Calculated properties

perovskite BaTiO3 with 2 Ta substituting for Ti and 1 Ba vacancy per 8 formula units, lowest-energy configuration found, zero stress, space group Cm, pseudocubic axes with a ≤ b ≤ c
functional: PBEsol on r2SCAN+rVV10 geometries
remark: not checked against measurements
average BEC of Ba along a: 2.75 e
average Z*bb(Ba): 2.75 e
mean barium Born dynamical charge along c: 2.80 e
average BEC of Ta along a: 8.11 e
average Z*bb(Ta): 8.11 e
mean tantalum Born dynamical charge along c: 7.82 e

a-Si:H with 10 at.% H (H12Si108 model), one triplet O2 molecule, site of lowest insertion energy in one supercell, nearest atom of the unperturbed glass 2.67 Å from its center, tightest contact O–H 2.56 Å
functional: PBE0-D3(BJ) on r2SCAN+rVV10 geometries
remark: not checked against measurements; a learned potential made the glass; the search can miss sites where the gas takes an electron or reacts; for the intact gas, which may also react with the glass
binding energy of the dissolved species in the host (free gas as zero, negative if bound): -0.20 eV

perovskite cell of 8 SrTiO3 units with 2 of its strontium atoms replaced by calcium, stress-free Pmm2 phase, one quasi-random configuration, a ≤ b ≤ c in the pseudocubic frame
functional: r2SCAN+rVV10
remark: not checked against measurements; the perovskite cell's tilts and polarity may come from its cation order; omits the quantum motion that keeps real SrTiO3 non-polar; includes local shifts around the defects
average polar displacement of Ti along a: 0.000 Å
average b-axis polar displacement of titanium atoms: 0.000 Å
average polar shift of Ti in the c direction: 0.091 Å

HF-induced Si–C bond rupture in Si(OH)3-CH2SiH3 (a molecular model of SiC or SiCO) in aqueous media, no further explicit waters, etchant at 1 mol/L, an alternative to the lowest path found, direct path with no adduct
functional: ωB97M-V/SMD//B3LYP-D4
remark: this method missed its lab check
ΔG‡(25 °C, largest rise from reactants or any earlier minimum): 160.0 kJ mol⁻¹

3-layer stack of InSe in AbbA BaaB AbbA stacking, registry given bottom first, anions in caps
functional: HSE06 on r2SCAN+rVV10 geometries
remark: not checked against measurements
V_2 − V_1 (mean electrostatic potential at each layer's atoms, layers numbered from the bottom): 12.3 mV
V_3 − V_2 (mean electrostatic potential at each layer's atoms, layers numbered from the bottom): -12.3 mV

monoclinic (P21/c) Hf0.5Zr0.5O2 with La on 6.25% of the cation sites and compensating vacancies on 1.56% of the O sites, clamped to the polar phase's (111) plane at -3% biaxial strain, in its own lowest orientation, one quasi-random Hf15Zr15La2O63 cell
functional: r2SCAN+rVV10
effective coordination of La atoms: 5.8
average bond length lav of La: 2.351 Å
effective coordination of Hf atoms: 6.5
average bond length lav of Hf: 2.114 Å
effective coordination of Zr atoms: 6.5
average bond length lav of Zr: 2.125 Å

α-cristobalite SiO2(101) with 4.9 single silanols per nm², etch step (*NH)(*O)2SiF + HF(g) → (*NH)(*O)SiF2 + *OH (HF breaking the Si-O back bond; NH in place of one of the site's O neighbours), 1.63 nm² cell
functional: transition-state theory on HSE06-D3(BJ)//r2SCAN+rVV10 with a CCSD(T) cluster correction
remark: r2SCAN+rVV10 missed its lab check on barriers
log base 10 of the number of barrier crossings per second per open site from the gas at 25 °C and 1 Torr: -15.8
log base 10 of the number of barrier crossings per second per open site from the gas at 250 °C and 1 Torr: -8.1
log base 10 of the number of barrier crossings per second per open site from the gas at 600 °C and 1 Torr: -3.9
log10 of the elementary-step rate constant in s⁻¹ from the adsorbed state at T = 25 °C: -15.5
log10 of the elementary-step rate constant in s⁻¹ from the adsorbed state at T = 250 °C: -3.7
log10 of the elementary-step rate constant in s⁻¹ from the adsorbed state at T = 600 °C: 2.6

bare (110) face of tungsten, reaction SiH(NMe2)3 → SiH(NMe2)2* + NMe2* (SiH(NMe2)3 = tris(dimethylamino)silane) at a full inhibitor layer of (dimethylamino)trimethylsilane (bound by SiMe3(NMe2) → SiC5H14N* + ½ H2; 2.0 per nm²), supercell area of 1.48 nm²
functional: optB88-vdW//r2SCAN+rVV10
remark: not checked against measurements; an unconfirmed saddle; other bonds change too; the inhibitors move aside, over an unknown barrier
ΔETS (vs. separated reactants): 0.97 eV
activation barrier relative to the adsorbed state: 1.84 eV
ΔETS = ETS(with inhibitor) − ETS(without inhibitor), best site on each surface: 2.59 eV